DFT results

hexagonal Ag2O (space group P-3m1) by r2SCAN+D4 → crystallographic density D_x 9.16 g/cm³, decomposition energy (negative if stable) 80 meV/atom, electronic DOS g(E_F) 0.46 per eV per atom; vs experiment: Ag2O (Pn-3m): density 7.143 g/cm³
MnTiO4 (space group P21/m) by r2SCAN+U → crystallographic density D_x 4.30 g/cm³, decomposition energy (negative if stable) 38 meV/atom
VP2O7 (space group Cc) by r2SCAN+U → crystallographic density D_x 3.13 g/cm³, decomposition energy (negative if stable) 91 meV/atom
monoclinic PdCsF5 (space group P21) by r2SCAN+rVV10 → crystallographic density D_x 4.73 g/cm³, decomposition energy (negative if stable) -26 meV/atom, cohesive energy per atom 3.44 eV/atom
KLiBeF4 (space group P63) by DFT (r2SCAN) → crystallographic density D_x 2.32 g/cm³, decomposition energy (negative if stable) -1 meV/atom, cohesive energy per atom 4.72 eV/atom
trigonal Cu2As2Te3I2 (space group P-3m1) by r2SCAN+rVV10 → crystallographic density D_x 6.09 g/cm³, decomposition energy (negative if stable) 45 meV/atom, cohesive energy per atom 2.83 eV/atom
Sr2BC2N2(CN) (space group Cm) by DFT (r2SCAN) → crystallographic density D_x 2.91 g/cm³, decomposition energy (negative if stable) 468 meV/atom, cohesive energy per atom 5.62 eV/atom
tetragonal RuBaSbF (space group P4/nmm) by DFT (r2SCAN) → crystallographic density D_x 6.88 g/cm³, decomposition energy (negative if stable) 7 meV/atom, cohesive energy per atom 4.86 eV/atom, electronic DOS g(E_F) 0.20 per eV per atom
monoclinic IrOsTb6 (space group P21/m) by DFT (r2SCAN) → crystallographic density D_x 10.35 g/cm³, decomposition energy (negative if stable) -1 meV/atom, electronic DOS g(E_F) 0.88 per eV per atom
orthorhombic CuTi2ZrN (space group Cmcm) by DFT (r2SCAN) → crystallographic density D_x 6.20 g/cm³, cohesive energy per atom 5.67 eV/atom, electronic DOS g(E_F) 0.607 per eV per atom
Th2In (space group I4/mcm) by DFT (r2SCAN) → crystallographic density D_x 10.39 g/cm³, decomposition energy (negative if stable) 8 meV/atom, cohesive energy per atom 5.04 eV/atom, electronic DOS g(E_F) 0.81 per eV per atom
orthorhombic CrCa2F6 (space group Imma) by DFT-PBE → crystallographic density D_x 3.17 g/cm³, decomposition energy (negative if stable) 75 meV/atom, cohesive energy per atom 4.99 eV/atom
cubic VO2 (space group Fd-3m) by r2SCAN+U → crystallographic density D_x 2.03 g/cm³, decomposition energy (negative if stable) 127 meV/atom, electronic DOS g(E_F) 0.20 per eV per atom; vs experiment: VO2 (monoclinic, P21/c): density 4.65 g/cm³ (X-ray density)
MgZn3Te4 (space group P-43m) by DFT (r2SCAN) → crystallographic density D_x 5.08 g/cm³, decomposition energy (negative if stable) 15 meV/atom
C14 Mg2Lu by DFT (r2SCAN) → crystallographic density D_x 5.01 g/cm³, decomposition energy (negative if stable) -13 meV/atom, cohesive energy per atom 2.63 eV/atom, electronic DOS g(E_F) 0.76 per eV per atom
triclinic WLiF6 (space group P-1) by r2SCAN+U → crystallographic density D_x 4.92 g/cm³, decomposition energy (negative if stable) -28 meV/atom
trigonal HfZnN2 (space group P3m1) by DFT (r2SCAN) → crystallographic density D_x 9.37 g/cm³, decomposition energy (negative if stable) -69 meV/atom, cohesive energy per atom 5.53 eV/atom
BaHfSe3 (space group Pnma) by r2SCAN+D3 → crystallographic density D_x 6.65 g/cm³, decomposition energy (negative if stable) -20 meV/atom
AgLa2O4 (space group I4/mmm) by hybrid DFT (HSE06) → crystallographic density D_x 7.03 g/cm³, decomposition energy (negative if stable) 58 meV/atom
K2LiVS4 (space group Fddd) by DFT-PBE → crystallographic density D_x 2.04 g/cm³, decomposition energy (negative if stable) -18 meV/atom, cohesive energy per atom 3.82 eV/atom
monoclinic Na2S4O6·2H2O (space group C2) by r2SCAN+rVV10 → crystallographic density D_x 2.22 g/cm³, decomposition energy (negative if stable) 41 meV/atom, cohesive energy per atom 3.91 eV/atom
CeGaI (space group P-3m1) by r2SCAN+rVV10 → crystallographic density D_x 5.94 g/cm³, decomposition energy (negative if stable) -55 meV/atom
NaBi(CO3)2 (space group I222) by DFT (r2SCAN) → crystallographic density D_x 3.38 g/cm³, decomposition energy (negative if stable) 32 meV/atom, cohesive energy per atom 5.11 eV/atom
trigonal Th2N2S (space group P-3m1) by DFT (r2SCAN) → crystallographic density D_x 8.95 g/cm³, decomposition energy (negative if stable) -292 meV/atom, cohesive energy per atom 7.14 eV/atom; vs experiment: density 9.04 g/cm³ (Ce2O2S type, X-ray density, X-ray diffraction)
tetragonal Y2CaS4 (space group I-42d) by DFT (r2SCAN) → crystallographic density D_x 3.90 g/cm³, decomposition energy (negative if stable) 40 meV/atom, cohesive energy per atom 5.55 eV/atom; vs experiment: Y2CaS4 (Yb3S4 type, Pnma): density 3.48 g/cm³ (low-temperature modification, X-ray)
orthorhombic CrCl2F (space group Immm) by r2SCAN+U → crystallographic density D_x 2.96 g/cm³, decomposition energy (negative if stable) 18 meV/atom
tetragonal PtMn2Ge (space group P4/mmm) by DFT (r2SCAN) → crystallographic density D_x 10.61 g/cm³, cohesive energy per atom 4.43 eV/atom, electronic DOS g(E_F) 0.439 per eV per atom
Zn2Fe3O6 (space group C2/m) by r2SCAN+U → crystallographic density D_x 5.63 g/cm³, decomposition energy (negative if stable) 115 meV/atom
orthorhombic MgRb2SiS4 (space group F222) by r2SCAN+rVV10 → crystallographic density D_x 2.60 g/cm³, decomposition energy (negative if stable) 34 meV/atom, cohesive energy per atom 3.96 eV/atom
tetragonal CrLa2O6 (space group I-42m) by DFT (r2SCAN) → crystallographic density D_x 4.98 g/cm³, decomposition energy (negative if stable) 65 meV/atom, cohesive energy per atom 6.13 eV/atom
trigonal Au3NaSe2 (space group P-3m1) by DFT (r2SCAN) → crystallographic density D_x 7.96 g/cm³, decomposition energy (negative if stable) 79 meV/atom, cohesive energy per atom 3.06 eV/atom
monoclinic Ti2CaO5 (space group C2/m) by DFT-PBEsol → crystallographic density D_x 4.00 g/cm³